HSE06 predicts that Al on Ti's site next to Nb on Ti's site in anatase TiO2 (I41/amd) has a trap level E$_{t}$ − E$_{v}$ (0/+1) of 0.70 eV and a trap depth E$_{c}$ − E$_{t}$ (0/+1) of 2.95 eV.